DFT results

According to OFR2, Hf6Co4Cu5Au (Amm2) (at 16 GPa) has a density of states within about 0.4 eV of the Fermi level of 0.687 states/eV per atom.